{"compound": "Bi2FO4Tl", "space_group": "C2/m, #12", "method": "r2SCAN", "remark": "doubtful", "hole effective mass (harmonic mean over directions) [mₑ]": 2.020}
{"compound": "K2O6SnTa", "space_group": "Fm-3m, #225", "method": "PBEsol", "bulk modulus [GPa]": 161}
{"compound": "tungsten digermanide (WGe2)", "space_group": "P6_222, #180", "method": "TASK", "computed bandgap [eV]": 0.0}
{"compound": "Ag4CsP2Rb", "space_group": "I-4m2, #119", "method": "rev-vdW-DF2", "me* [mₑ]": 0.26}